Computed values

[LAK] Hf1 P2 Pd2 (P-3m1, No. 164): DOS within ~0.2 eV of E_F = 0.629 states/eV per atom
[DFT-LDA] L21 MnIr2Al: DOS within ~0.2 eV of E_F = 0.615 states/eV per atom, average v_F = 2.457 10⁵ m/s, degree of spin polarisation around E_F = 97.35 %, largest local magnetic moment (spin contribution) = 3.259 Bohr magnetons